First-principles data

gaseous Li(thd) (thd: 2,2,6,6-tetramethyl-3,5-heptanedionato) was studied in PBE0-D3(BJ), where its coordination bond length Li-O, central atom to ligand equals 1.765 Å, its IAO atomic charge at the Li center equals 0.88 e and its Bader charge of the central Li atom equals 0.91 e.

Within PBE0-D3(BJ), gaseous [Li(OtBu)]2 is found to have a coordination bond length Li-O, central atom to ligand of 1.773 Å, an IAO atomic charge at the Li center of 0.87 e, a Bader charge of the central Li atom of 0.90 e and a distance between the two central atoms of 2.243 Å.